Calculated properties

crystal; space group; case; functional; result
Fe3NiTa2; No. 166; -; r2SCAN; "density of states within about 0.4 eV of the Fermi level 0.872 states/eV per atom; spin polarisation near the Fermi level -12.13 %; largest spin moment on one atom 1.733 μB"
Co3RuSi8; No. 69; neutral Co vacancy (V(Co)) (site 1 of 2), 24 atoms per supercell; HISS; density of states within about 0.4 eV of the Fermi level 0.267 states/eV per atom
Ti6Ru5Ir; Immm; Hf substituting for Ti (next to 2 Ir and 6 Ru), 1 in 12; optPBE-vdW; density of states within about 0.4 eV of the Fermi level 0.581 states/eV per atom
rhombohedral LaNiO3; -; Ni-site Ge (Ge(Ni)), sublattice concentration 1/8; r²SCAN+rVV10; density of states within about 0.4 eV of the Fermi level 0.241 states/eV per atom
InZr3; No. 139; -; PBEsol; density of states within about 0.4 eV of the Fermi level 0.955 states/eV per atom
Ca2GaPt4Sn3; No. 115; neutral H interstitial (H(i)), 30 atoms per supercell; r2SCAN; density of states within about 0.4 eV of the Fermi level 0.416 states/eV per atom
MoS7SeTa3; No. 160; neutral Mo-on-Ta antisite (Mo(Ta)) (site 2 of 3), 36 atoms per supercell; LDA; density of states within about 0.4 eV of the Fermi level 0.506 states/eV per atom
C2Ge3Si7; No. 156; neutral Ge vacancy (V(Ge)) (next to 4 Si), 48 atoms per supercell; PBEsol; density of states within about 0.4 eV of the Fermi level 0.173 states/eV per atom
Mo3N5TaW; No. 156; neutral Ta vacancy (V(Ta)), 40 atoms per supercell; r2SCAN; density of states within about 0.4 eV of the Fermi level 0.459 states/eV per atom
BaP2Pt; No. 10; neutral Ba vacancy (V(Ba)), 32 atoms per supercell; r²SCAN+SOC; density of states within about 0.4 eV of the Fermi level 0.269 states/eV per atom
Ge4Ni5Pd3; No. 6; Pd-site Zn (Zn(Pd)) (site 1 of 3), sublattice concentration 1/6; r2SCAN; density of states within about 0.4 eV of the Fermi level 0.445 states/eV per atom
BaNbO6PbTa; No. 139; -; r2SCAN; "density of states within about 0.4 eV of the Fermi level 0.311 states/eV per atom; energy of mixing from BaPbTa2O6 and BaPbNb2O6 in the P4/mmm structure -7.602 meV/atom"
Ni4O8Sr; No. 166; O-site Be (Be(O)) (site 1 of 2), sublattice concentration 1/16; HISS; "density of states within about 0.4 eV of the Fermi level 0.000 states/eV per atom; net spin moment of the cell 6 μB; largest spin moment on one atom 1.747 μB"
Co8Fe4GaIn3; No. 221; -; PBEsol; "density of states within about 0.4 eV of the Fermi level 0.600 states/eV per atom; spin polarisation near the Fermi level -25.20 %; largest spin moment on one atom 2.891 μB; energy of mixing from FeCo2Ga and FeCo2In in the Fm-3m structure 4.370 meV/atom"
Co4Hf3Zr; No. 166; neutral Co-on-Hf antisite (Co(Hf)) (site 2 of 2), 32 atoms per supercell; r²SCAN+rVV10; "density of states within about 0.4 eV of the Fermi level 0.425 states/eV per atom; spin polarisation near the Fermi level 63.03 %; net spin moment of the cell 17.25 μB; largest spin moment on one atom 2.176 μB"
HfN6Ti5; No. 123; -; HSE03; density of states within about 0.4 eV of the Fermi level 0.346 states/eV per atom